DFT results

We ran PBE on the lithium calcium gallium germanide LiCaGa2Ge2 (P-3m1) and found that its total magnetic moment per atom is 0.00 μB per atom.

When Cs3Cr2F12 (Cm) is calculated with r2SCAN+U (remark: the magnetic order is undecided), the total magnetic moment per atom is 0.00 μB per atom.

When the lead gallium tantalum oxide PbGaTaO6 (P312) is calculated with HSE06, the calculated min. direct gap is 2.89 eV.

When CoGa2 (P4/mmm) is calculated with r2SCAN, the mass density is 7.52 g/cm3, the atomization energy per atom is 3.67 eV atom⁻¹ and the density of states at the Fermi level is 0.517 per eV per atom.

We ran r2SCAN on Li2NiN (P4/mmm) and found that its mean atomic volume is 14.2 Å^3/atom.

We ran PBE on the tantalum palladium hydride Ta3PdH3 (Pmma) and found that its mean atomic volume is 10.8 Å^3/atom.

When the cesium rubidium iodide Cs2RbI3 (P4/mmm) is calculated with HSEsol, the calculated min. direct gap is 4.82 eV, the calculated band gap with SOC is 4.47 eV, the mass density is 4.54 g/cm3 and the energy relative to the most stable decomposition products is 10 meV per atom.

When the lithium nickel hydride LiNi2H3 (C2/c) is calculated with a learned potential, quasi-harmonic to first order, on a structure that the potential relaxed and DFT didn't, the direction-averaged linear CTE at 300 K (MLIP) is 30.2 10⁻⁶/K, the thermodynamic Grüneisen parameter at 300 K computed with a machine-learned interatomic potential is 2.50 and the thermal pressure coefficient αK_T at 300 K (MLIP) is 9.53 MPa/K.

We ran r2SCAN+rVV10 on the vanadium oxide V3O (C2/m) and found that its ΔHf is -1.17 eV atom⁻¹.

When intermetallic LaPdGa (Pnma) is calculated with r2SCAN, the ΔHf is -0.89 eV atom⁻¹.

When the cesium sodium yttrium chloride Cs2NaYCl6 (Fm-3m) is calculated with GW (G₀W₀@r2SCAN), the calculated E_gap is 8.46 eV.

When GaSi2Te (P-3m1) is calculated with PBE, the calculated E_gap is 0.92 eV.

We ran r2SCAN on Na2Y2SnTe5 (R3m) and found that its ΔHf is -1.31 eV atom⁻¹.

When Y7Te8Br5 (Cm) is calculated with r2SCAN+rVV10, the calculated E_gap is 1.16 eV.

We ran r2SCAN+U with independent particles and r2SCAN+U's gap, where absorption reaches 1 per μm on FeV2SbO8 (Cmmm) (gap: own, wavelength: 589, thickness: 500) (remark: by direct transitions alone, 0.77 eV above the indirect gap) and found that its photon energy at α = 1 × 10⁴ cm⁻¹ is 1.83 eV.

When K2COS2·2H2O (P1) is calculated with DD-r2SCANH, the calculated E_gap is 5.74 eV.

We ran r2SCAN+U on NiV2Te2O10 (P-1) and found that its maximum atomic magnetic moment μ_max is 1.69 μ_B, its saturation magnetization is 0.00 T and its min(E_non-FM) − EFM is -3 meV per magnetic atom.

We ran HSE06 on the radium barium thorium oxide RaBaTh2O6 (Imm2) and found that its ΔHf is -3.41 eV atom⁻¹.

We ran r2SCAN+U on the potassium vanadium fluoride K3VF5 (P63/mcm) and found that its total magnetic moment per atom is 0.00 μB per atom.

We ran r2SCAN0 on the rubidium thallium magnesium fluoride RbTlMg2F6 (Fm-3m) and found that its mean atomic volume is 13.3 Å^3/atom.

We ran r2SCAN+rVV10 on Co2(CO3)Br2 (C2) and found that its mass density is 4.36 g/cm3, its energy relative to the most stable decomposition products is 106 meV per atom and its atomization energy per atom is 4.67 eV atom⁻¹.

When CaBi2SeS3 (R3m) is calculated with HSE06+D3, the calculated min. direct gap is 1.50 eV, the mass density is 6.04 g/cm3 and the energy relative to the most stable decomposition products is 38 meV per atom.

When CoMnO(PO4) (C2/c) is calculated with r2SCAN, the ΔHf is -2.04 eV atom⁻¹.

We ran HSEsol on TlAl2TeBr5 (P1) and found that its total magnetic moment per atom is 0.00 μB per atom.